Computed values

tetragonal SnNa2MgSe4 (I-4, #82), on the lattice of MgAg2SnSe4
functional: r2SCAN meta-GGA
calculated minimum direct band gap: 2.555 eV

CaI2 (Pnma)
functional: HSE06 hybrid DFT
calculated minimum direct band gap: 4.810 eV
hole effective mass mh* harmonically averaged over directions: 1.464 mₑ